Computed values

With r²SCAN ΔSCF, we obtain for an O atom (of a hydroxyl; neighbours In at 2.25 Å (which has 6 O), In at 2.26 Å (5 O), In at 2.39 Å (6 O); H at 0.988 Å; 0.99 Å from the defect) at interstitial H (charge -1; as a hydroxyl; nearest metals In at 2.6 Å, In at 2.8 Å, In at 2.8 Å, In at 2.8 Å and In at 3.2 Å) in a-InZnO (In:Zn = 2:1) (remark: a learned potential made the glass; it may ionize in a larger cell; metals trap two of the electrons, and in HSE06 such forms are almost never as stable as charge +1; includes a lasting rearrangement of the glass; without the cell's charged background, about 0.2 eV higher per unit of positive charge) a core-electron binding energy shift ΔCEBE of O 1s from the O mean in the defect-free film of 0.97 eV.